Calculated properties

* the reaction Rh(hfac)(CO)2* + O* → Rh(CF3C(O)CC(CF3)O)(CO)2* + OH* on Rh(111) precovered with 7.6 O per nm², 1.57 nm² cell, hfac: hexafluoroacetylacetonate: optB88-vdW//rev-vdW-DF2 (remark: the same calculation in rev-vdW-DF2 missed its lab check on clean surfaces' barriers; the layer has a lower arrangement that the search missed; the barrier may be too high, as the path starts above the reactants' lowest state; the layer rearranges into a higher form than its reference, and a lower one may exist; the search may have missed a lower arrangement of the layer; the clean surface's cell may differ in width) ΔE_TS relative to the clean surface (gas-phase reference for both) 3.02 eV
* CH3CH2I* → C2H5* + I* on Ru(0001) with 1.3 hfac ligands per nm² preadsorbed, 1.59 nm² cell, hfac: hexafluoroacetylacetonate: r2SCAN+rVV10//rev-vdW-DF2 (remark: the same calculation in rev-vdW-DF2 missed its lab check on clean surfaces' barriers; the clean surface's cell may differ in width; further bonds break past the saddle) ΔE_TS relative to the clean surface (gas-phase reference for both) -0.10 eV
* surface reaction HCOOH* → CHOH* + O* over Ir(211) in the presence of 1.6 adsorbed acac groups per nm², 1.82 nm² cell, acac: acetylacetonate: rev-vdW-DF2 (remark: this method missed its lab check on clean surfaces' barriers; the layer has a lower arrangement that the search missed; counts from the reactant's rearranged layer; the top may be too high, as its layer is in a higher form than the reactant's; the search may have missed a lower arrangement of the layer; the clean surface's cell may differ in width) ΔE_TS relative to the clean surface (gas-phase reference for both) 0.19 eV
* elementary step (CH3)2NNH2* → N(CH3)2* + NH2* on Mo(110) at an O precoverage of 10.7 nm⁻², surface cell area 1.12 nm²: r2SCAN+rVV10//rev-vdW-DF2 (remark: the same calculation in rev-vdW-DF2 missed its lab check on clean surfaces' barriers; the layer has a lower arrangement that the search missed) ΔE_TS relative to the clean surface (gas-phase reference for both) 0.23 eV